Simulation summary

formula; symmetry; functional; magnetization M [μ_B/atom]
monoclinic Sc15Ru8IrPt7Si; Cm; DFT-PBEsol; 0.00
hexagonal ZrCl2; P63/mmc; HSE06+D3; 0.00
CuVMoO6; P-1; r2SCAN+U+rVV10; 0.00
orthorhombic Li2TaNbO4; Amm2; r2SCAN+rVV10; 0.00